Calculations on a Zn atom (bonded to 4 O; 3.30 Å from the defect) at interstitial H (charge -1; as a hydroxyl; nearest metals Zn at 2.4 Å, Zn at 2.5 Å, Zn at 2.6 Å, Zn at 2.7 Å and In at 2.8 Å) in amorphous In-Ga-Zn oxide (In:Ga:Zn = 1:1:2) with DFT-r2SCAN (remark: not checked against measurements; a learned potential made the glass; it may ionize in a larger cell; metals trap two of the electrons, and in HSE06 such forms are almost never as stable as charge +1; without the cell's charged background, about 0.2 eV higher per unit of positive charge; with the core hole its sign may differ) yield an initial-state Zn 1s core-level shift (CLS) from the mean Zn binding energy in the defect-free film of -0.46 eV and a Zn 1s binding energy shift in the initial-state approximation, relative to the same atom without the defect of 0.13 eV.
Calculations on anatase TiO2 with 1 Bi for Ti and 1 Ta for Ti in 16 formula units (lowest arrangement found, stress-free, space group P1, the ideal anatase cell's axes a ≤ b, single domain at 0 K and fixed strain) with DFT-PBEsol (remark: the same calculation in r2SCAN+rVV10 missed its lab check; the cell is polar, so this may be a frozen ferroelectric's response) yield a smallest principal component of the static permittivity tensor of 26.6, a middle principal value of the diagonalised static permittivity tensor of 47.8 and a largest principal static dielectric constant of 61.6.
With HSE06 on r²SCAN geometries, we obtain for an O atom (bonded to 1 Ga and 2 Zn at 1.82 to 1.97 Å) (the lower in coupling of 2 such) in amorphous ternary oxide containing gallium and zinc in a mole ratio of 1 to 5 (melt-quench model no. 4, without defects) (remark: such values missed their lab check; a learned potential made the glass) a ¹⁷O quadrupole coupling C_Q (eQV_zz/h) of 4.17 MHz.
Calculations on the gas-phase dissociative ionization e⁻ + Fe(CO)4(PMe3) → Fe(CO)4⁺ + PMe3 + 2 e⁻ with B2GP-PLYP-D3(BJ)//ωB97X-D3(BJ) (remark: not checked against measurements; the double hybrid and the other functionals disagree; a ground state's spin is unsure) yield a thermodynamic threshold (T = 0 K) of 11.70 eV.
Calculations on a Ca–vacancy defect pair (Ca_Ga–V_O) in β-gallium oxide (Ga site with 6 O neighbours at a mean 2.00 Å and O site with 3 Ga neighbours at a mean 1.87 Å, magnetic moment 1 μ_B at q = 0 and 0 μ_B at q = -1, metastable configuration at q = 0) with DFT-HSE06 (remark: one charge is never the lowest (negative U); the host also self-traps holes; such values missed their lab check) yield a luminescence band width at 0 K for capture of a hole by the defect with charge -1 of 0.50 eV.
Calculations on a Zr–O defect pair (Zr_Hf–O_i) in monoclinic hafnium oxide (P21/c) (charge +1, spin 1/2, about C1 symmetry, nucleus: Hf with 8 O at 2.04 to 2.78 Å, 2.78 Å from the atom with the most spin) with r²SCAN on HSE06 geometries (remark: this charge is never the stable one; the isotropic part lacks core polarization) yield a ¹⁷⁷Hf Fermi contact hyperfine interaction of 5.50 MHz and an axial part (A∥ − A_iso)/2 of the ¹⁷⁷Hf hyperfine tensor of 1.98 MHz.
Calculations on an O atom (bonded to 1 In, 1 Ga and 1 Zn; 3.16 Å from the defect) at an O vacancy (charge 0; the missing O was bonded to 1 Ga and 3 Zn; nearest metals Ga at 1.6 Å, Zn at 1.7 Å, Zn at 1.8 Å, Zn at 2.7 Å and Zn at 3.0 Å) in amorphous In-Ga-Zn oxide (In:Ga:Zn = 1:3:6) with DFT-r2SCAN (remark: such values missed their lab check; a learned potential made the glass) yield a ¹⁷O quadrupole coupling C_Q (eQV_zz/h) of 5.29 MHz and an EFG asymmetry parameter η of 0.65.
Calculations on a Ta atom (bonded to 6 N at 2.15 to 2.29 Å; 2.0 Å into the electrode from the electrode's outer plane) in a stack of a-Al2O3 between two TaN(001) contacts with PBEsol ΔSCF on r²SCAN geometries (remark: atoms' shifts narrowly missed their lab check; one small model of the interface; the stack has a lower, rebuilt form) yield a Ta 4f XPS binding energy difference (solid vs. Fermi level minus gas-phase TaF5 vs. vacuum level) of -11.66 eV, a Ta 4f core-level shift relative to the mean binding energy inside the electrode of -0.32 eV, an initial-state (IS) term of the Ta 4f core-level shift (CLS) with the mean line inside the electrode set to zero of -0.48 eV and a final-state contribution to the Ta 4f core-level shift relative to the mean line inside the electrode of 0.16 eV.
With r²SCAN ΔSCF on HSE06 geometries, we obtain for an N atom (bonded to 1 H at 1.02 Å and 2 Si at 1.67 to 1.83 Å; 2.8 Å from the defect's centre; 1.1 Å into the amorphous Si3N4 from the interface) at an N vacancy (charge +1; 2.2 Å into the amorphous Si3N4 from the interface) in a stack of Si3N4 on (111) silicon (remark: atoms' shifts narrowly missed their lab check; one small model of the interface) a N 1s CLS vs. the same atom with the defect absent of 1.17 eV.
With G0W0@ωB97X-D3(BJ)//ωB97X-D3(BJ), we obtain for gaseous Cr(CO)4(OH2) (name: aquatetracarbonylchromium) (remark: not checked against measurements) an ionization energy of occupied level 13, counted from the highest, degenerate levels grouped of 18.4 eV, an ionization energy of occupied level 14, counted from the highest, degenerate levels grouped of 18.9 eV, an ionization energy of occupied level 15, counted from the highest, degenerate levels grouped of 21.2 eV, an ionization energy of occupied level 16, counted from the highest, degenerate levels grouped of 33.5 eV and an ionization energy of occupied level 17, counted from the highest, degenerate levels grouped of 34.3 eV.
Calculations on a Rh-on-W substitution in monoclinic WO3 (tungsten trioxide) (P21/c) with DD-RSH-CAM yield a d_min(Rh–O), q = +2 of 1.78 Å, a Rh displacement from the ideal lattice site, charge state +2 of 0.25 Å, a d_min(Rh–O), q = +1 of 1.76 Å, a Rh displacement from the ideal lattice site, charge state +1 of 0.25 Å, a d_min(Rh–O), q = 0 of 1.75 Å and a Rh displacement from the ideal lattice site, charge state 0 of 0.27 Å.
Calculations on a neutral C atom on Si's site in clean Si(001)-2×1, strained by +3.0% in its plane (computational cell spanning 2.51 nm^2) with r²SCAN+rVV10 (remark: a bare dimer is flat rather than buckled in some state; on this stretched face a flat dimer may be lower) yield a change in the cell's outward dipole (with C in the sixth atomic layer, from the slab with C in the ninth atomic layer) of -0.01 e Å.
Calculations on randomly distributed S_Al substitutional defects in cubic Al (aluminum) (Fm-3m) (defect-to-lattice-site ratio 5.8:100, frozen ions, orientationally averaged) with r²SCAN + Kubo-Greenwood on PBEsol geometries (remark: many defects may have changed form on relaxing) yield a residual electrical resistivity of 24.6 micro-ohm cm and a ratio of residual resistivity ρ0 to defect content of 4.3 μΩ cm per % of sites.
With RPBE on r²SCAN geometries, we obtain for Be migration by the vacancy mechanism in MoC (P-6m2) (on Mo's site, paired with a vacancy of Mo) (remark: the same calculation in r2SCAN missed its lab check) a diffusion activation energy at constant vacancy concentration of 1.99 eV.
Calculations on a Si–vacancy defect pair (Si_Ga–V_Ga) in 3C-gallium phosphide (charge +1, spin 3/2, about Cs symmetry, nucleus: Ga with 4 P at 2.34 to 2.39 Å, 5.98 Å from the atom with the most spin, mean of 2 alike) with DFT-HSE06 (remark: the ground state is unsure; the isotropic part lacks core polarization) yield an A_iso(⁶⁹Ga) of -18.9 MHz and a ⁶⁹Ga anisotropic hyperfine parameter b (A∥ = a + 2b) of 1.15 MHz.
With rev-vdW-DF2//r²SCAN+rVV10, we obtain for the reaction N-GaMe2* + NH3 + NH3 → N-GaMe(NH2)* + CH4 + NH3 (co-reactant's ligand exchange; following N-H* + GaMe3 → N-GaMe2* + CH4; the grafted Ga is bonded to one N and one NH2 of the surface) on β-Si3N4(0001) (NH2: 6.0/nm², NH: 6.0/nm²) (computational cell spanning 1.50 nm^2) (remark: not checked against measurements) an E_coads of both molecules prior to reaction, negative for binding of -0.80 eV, a ΔE_rxn (separated reactants → separated products, best site found) of -0.85 eV and a relative energy of the adsorbed product state before desorption (separated reactants = 0) of -0.98 eV.